Task: estimate the HSE06 on r2SCAN geometries result for interstitial Li at the core of the 30° Shockley partial dislocation with Ga core atoms in GaP [F4̄3m] (Burgers vector 1/6⟨112⟩, line along ⟨110⟩, glide plane (111), core structure: glide set, with its core atoms paired along the line, one defect per 15.4 Å of line) (remark: the same calculation in r2SCAN missed its lab check in Si; includes the potential of a charged line, which depends on the cell).
Answer: defect–dislocation interaction energy at defect charge q = +1, with attraction counted as positive 0.76 eV

Q: What does PBE0-D3(BJ)//ωB97X-D3(BJ) give for gaseous Co(NH2)(cod) (name: amido(1,5-cyclooctadiene)cobalt) (remark: the singlet is spin-contaminated, so the true gap may differ much)?
A: The triplet-to-singlet electronic energy change is 0.44 eV.

Task: estimate the transition-state theory on r2SCAN+rVV10 result for one neon atom on suspended monolayer 1H-WSe₂ with a single top-side selenium vacancy (remark: not checked against measurements; bonds of the sheet break open; new bonds form within the sheet; rough, by a factor of ten or more; no tunnelling).
Answer: log10 of the permeation rate per pore in s⁻¹ from the gas at 1 bar and 25 °C -111.8, log₁₀ of the preexponential factor A in s⁻¹ for crossing the membrane, per opening, from gas at 25 °C and 1 bar 5.8, log10 of the permeation rate per pore in s⁻¹ from the gas at 1 bar and 400 °C -46.0 and log₁₀ of the preexponential factor A in s⁻¹ for crossing the membrane, per opening, from gas at 400 °C and 1 bar 6.1

Q: What does r2SCAN+rVV10 give for polar orthorhombic (Pca21) Hf₀.₅Zr₀.₅O₂ with Sc on 12.5% of the cation sites and Mo on 6.25% of the cation sites (cell and ions relaxed to zero stress, single Hf₁₃Zr₁₃Sc₄Mo₂O₆₄ SQS cell)?
A: The average Bader charge of Sc is 2.13 e, the average Bader charge of Hf is 2.73 e, the average Bader charge of Zr is 2.69 e, the average Bader charge of Mo is 2.84 e and the average Bader charge of O is -1.32 e.

Task: estimate the LAK on r2SCAN geometries result for an O atom (bonded to 2 In and 2 Ga; 3.46 Å from the defect) at interstitial H (charge +1; as a hydroxyl; nearest metals Ga at 2.3 Å, Ga at 2.4 Å, In at 2.5 Å, Ga at 3.0 Å and In at 3.0 Å) in a-In-Ga-O (cation ratio In:Ga = 1:2) (remark: such values missed their lab check; a learned potential made the glass).
Answer: ¹⁷O quadrupolar coupling constant C_Q 1.50 MHz

Task: estimate the optB88-vdW//rev-vdW-DF2 result for CH₃* on Mo(110) at an EtCp precoverage of 2.3 nm⁻² (in-plane cell area 1.75 nm²) (remark: the same calculation in rev-vdW-DF2 missed its lab check on clean surfaces; the clean surface's cell may differ in width).
Answer: change in adsorption energy relative to the clean surface (positive = weaker binding) 0.17 eV

Task: estimate the binary-encounter-Bethe (BEB) theory on G0W0 levels//ωB97X-D3(BJ) result for gaseous Ga(allyl)Me2 (name: (allyl)dimethylgallium) (remark: not checked against measurements).
Answer: electron-impact ionization rate constant (Maxwellian EEDF, Te = 2 eV) 5.7e-16 m³/s, electron-impact ionization rate constant (Maxwellian EEDF, Te = 3 eV) 4.2e-15 m³/s, electron-impact ionization rate constant (Maxwellian EEDF, Te = 5 eV) 2.6e-14 m³/s and electron-impact ionization rate constant (Maxwellian EEDF, Te = 10 eV) 1.3e-13 m³/s

Task: estimate the HSE06 result for the zirconium-vacancy pair (Zr_Si–V_O) in α-quartz SiO₂ [P3₂21] (most favourable atomic arrangement for each defect charge) (remark: not checked against measurements).
Answer: minimum principal component of the elastic dipole tensor for q = 0 (positive = expansive) -2.3 eV, middle principal value of the elastic dipole tensor Pij at q = 0 (positive = expands the crystal) 4.9 eV and highest principal component of the elastic dipole tensor, P_max (charge state 0, positive for expansion of the host) 8.2 eV

Task: estimate the r2SCAN-D4//ωB97X-D3(BJ) result for an intermediate minimum on the potential energy surface for the gas-phase oxidative addition Ru(CH₂CHCHCH₂)(CO)₂ + CH₄ → RuH(CH₂CHCHCH₂)(CH₃)(CO)₂ (S = 0, new bonds formed and old bonds not yet broken) (remark: not checked against measurements).
Answer: enthalpy relative to the separated reactants at 298 K -24.1 kJ/mol

Task: estimate the HSE06 on r2SCAN geometries result for cubic SrTiO₃ (Pm-3m) with H at 2.08% of the O positions and a dopant density of 1.0 × 10²¹ /cm³ (periodic charge-neutral doping, pristine r2SCAN lattice constants, SOC not included) (remark: not checked against measurements).
Answer: Fermi energy measured from the bottom of the conduction band in the dopant-free host with as many added electrons and a uniform neutralizing background 0.178 eV

Task: estimate the binary-encounter-Bethe (BEB) theory on G0W0 levels//ωB97X-D3(BJ) result for gaseous PtCl2(CO)2 (name: dicarbonyldichloroplatinum) (remark: not checked against measurements).
Answer: total electron-impact ionization cross section at 12 eV 0.747 Å², total electron-impact ionization cross section at 15 eV 2.98 Å², total electron-impact ionization cross section at 20 eV 6.71 Å², total electron-impact ionization cross section at 30 eV 12.5 Å², total electron-impact ionization cross section at 50 eV 17.3 Å² and total electron-impact ionization cross section at 70 eV 18.5 Å²

Q: What does r2SCAN give for an O atom (bonded to 2 In and 2 Ga; 3.38 Å from the defect) at interstitial H (charge +1; as a hydroxyl; nearest metals Ga at 2.6 Å, Ga at 2.6 Å, In at 2.7 Å, Zn at 2.8 Å and Ga at 2.8 Å) in amorphous InGaZnO_x (In/Ga/Zn molar ratio 2/3/1) (remark: not checked against measurements; a learned potential made the glass; includes a lasting rearrangement of the glass; without the cell's charged background, about 0.2 eV higher per unit of positive charge; with the core hole its sign may differ)?
A: The O 1s binding energy shift in the initial-state approximation, relative to the O mean in the pristine film is 0.08 eV and the defect-induced initial-state shift in the O 1s binding energy of the same atom is 0.22 eV.

Q: What does r2SCAN on r2SCAN+rVV10 geometries give for intact adsorbed SiH(NMe2)3 on clean (001) face of TiSi₂ in the C54 structure (θ = 0.64 nm⁻²) (remark: the thin slab distorts; the surface is metastable, as it has a lower form)?
A: The Φ (with adsorbate) is 3.09 eV.

Q: What does DD-PBE0 on HSE06 geometries give for the arsenic-boron pair (As_Si–B_C) in 4H-SiC (4H polytype, charge +1, spin 1/2, on the quasi-cubic site of C and the quasi-cubic site of Si, about C1 symmetry, nucleus: Si with 4 C at 1.88 to 1.90 Å, 4.75 Å from the atom with the most spin) (remark: probably depends on the cell's size)?
A: The site spin magnetisation (Voronoi-cell integration) is 0.011 electrons.

Q: What does r2SCAN+rVV10 give for a C atom (in C2H8N, which has no bond to the surface; bonded to 3 H and N; one of 2 alike) of reacted HNMe2 (turned into C2H8N (with H from the slab, with no bond to the surface)) on hydroxyl-covered α-Al₂O₃(0001) bearing 5.1 bridging and 5.1 terminal OH per nm² (θ = 0.73 nm⁻²) (remark: other products may be lower)?
A: The C–H bond length is 1.09 Å, the C–N bond length is 1.48 Å and the height z (z = 0 at the top heavy atom of the adsorbate-free surface) is 2.0 Å.

Task: estimate the r2SCAN+rVV10 result for a shorted capacitor of wurtzite AlN (0001) between Pt(111) electrodes (8 cation planes thick, fcc Pt strained to fit the film, abrupt single-domain model, with 1/3 H added for each outermost cation at its top interface, polarized toward the top interface, planes counted from the interface that the polarization points away from) (remark: not checked against measurements; an electrode reconstructed).
Answer: layer-projected DOS at the Fermi energy, cation layer 7 0.0034 per eV per cation and layer-projected DOS at the Fermi energy, cation layer 8 0.0084 per eV per cation

Q: What does r2SCAN give for an O atom (bonded to 1 Ga and 2 Zn; to 1 Ga and 3 Zn without the defect; 2.10 Å from the defect) at an O vacancy (charge +2; the missing O was bonded to 1 Ga and 2 Zn; nearest metals Zn at 2.3 Å, Zn at 2.4 Å, Zn at 2.9 Å, Ga at 3.0 Å and Ga at 3.1 Å) in amorphous InGaZnO_x (In/Ga/Zn molar ratio 1/3/6) (remark: not checked against measurements; a learned potential made the glass; includes a lasting rearrangement of the glass; without the cell's charged background, about 0.2 eV higher per unit of positive charge; with the core hole its sign may differ)?
A: The O 1s binding energy shift in the initial-state approximation, relative to the O mean in the pristine film is 0.01 eV and the defect-induced initial-state shift in the O 1s binding energy of the same atom is -0.29 eV.

Task: estimate the G0W0@r2SCAN + r2SCAN relaxation energies result for rhodium on the indium site in ordered In₀.₅Al₀.₅P [P4̄m2] (remark: less sure for a partly filled d or f shell; a charge may not be stable; not converged with the cell's size; not checked against measurements).
Answer: (2+/+) charge transition level above the VBM 0.15 eV

Task: estimate the PBEsol on HSE06 geometries result for the niobium-vacancy pair (Nb_Hf–V_O) in baddeleyite-type HfO₂ (spin-1 defect with charge -1, at the oxygen site surrounded by 4 hafnium atoms at an average of 2.20 Å, symmetry close to C1).
Answer: summed spin population Σρ(Hf) 0.23 electrons, summed spin population Σρ(Nb) 1.29 electrons and summed spin population Σρ(O) 0.47 electrons

Q: What does HSE06 on r2SCAN geometries give for an O atom (neighbours In at 2.09 Å (which has 5 O), In at 2.11 Å (6 O), In at 2.17 Å (6 O), In at 2.40 Å (7 O); 3.95 Å from the defect) at interstitial H (charge -1; as H on metal; nearest metals In at 1.8 Å, In at 1.9 Å, Zn at 2.2 Å, Zn at 3.5 Å and In at 3.5 Å) in a-In-Zn-O (cation ratio In:Zn = 5:1) (remark: such values missed their lab check; a learned potential made the glass; usually not the lowest form at this charge)?
A: The ¹⁷O quadrupolar coupling constant C_Q is 3.58 MHz and the quadrupolar asymmetry parameter ηQ is 0.48.

Task: estimate the r2SCAN result for an O atom (bonded to 1 Ga and 2 Zn; 2.98 Å from the defect) at interstitial H (charge -1; as H on metal; nearest metals Zn at 1.7 Å, Zn at 1.7 Å, Zn at 2.8 Å, Zn at 3.1 Å and Ga at 3.2 Å) in a-Ga-Zn-O (cation ratio Ga:Zn = 1:1) (remark: such values missed their lab check; a learned potential made the glass; usually not the lowest form at this charge; the sign means little, as η is near 1).
Answer: ¹⁷O quadrupolar coupling constant C_Q 4.42 MHz and quadrupolar asymmetry parameter ηQ 0.97

Q: What does r2SCAN+rVV10//rev-vdW-DF2 give for the reaction SiH2Cl2* → SiHCl2* + H* on Si-terminated CoSi2(111) precovered with 2.7 Me-amd per nm² (1.49 nm² cell, Me-amd: N,N'-dimethylacetamidinate) (remark: the same calculation in rev-vdW-DF2 missed its lab check on clean surfaces' barriers; the layer has a lower arrangement that the search missed; the clean surface's cell may differ in width; the clean surface's value is doubtful; it binds differently on the clean surface)?
A: The transition-state energy relative to that on the clean surface, both referenced to the gas phase is -0.31 eV.

Q: What does r2SCAN+rVV10 give for a shorted capacitor of wurtzite Al0.86Sc0.14N (0001) between Co(0001) electrodes (8 cation planes thick, ordered alloy with zigzag chains of the rarer cation, hcp Co strained to fit the film, abrupt single-domain model, at the interface that the polarization points away from) (remark: not checked against measurements; an electrode reconstructed)?
A: The N_contacts/A for N(film)–Co(electrode) is 19.7 per nm², the closest N(film)···Co(electrode) contact is 2.04 Å, the avg. contact length, film N to electrode Co is 2.16 Å, the N_contacts/A for Al(film)–Co(electrode) is 16.4 per nm², the closest Al(film)···Co(electrode) contact is 2.54 Å and the avg. contact length, film Al to electrode Co is 2.73 Å.

Task: estimate the HSE06 result for Nb on Hf's site near the interface of amorphous HfO2 on amorphous SiO2 (0.2 Å into the amorphous HfO2 from interface 2, at a site bonded to 7 O) (remark: one site in one model; includes a wider rearrangement of the stack; not converged with the cell's size; this method missed its lab check).
Answer: -1/-3 CTL referenced to the VBM of amorphous HfO₂ 4.42 eV, thermodynamic transition level (-1/-3), energy below the conduction band minimum of amorphous HfO₂ 1.14 eV, -1/-3 CTL referenced to the VBM of amorphous SiO₂ 4.88 eV and thermodynamic transition level (-1/-3), energy below the conduction band minimum of amorphous SiO₂ 2.59 eV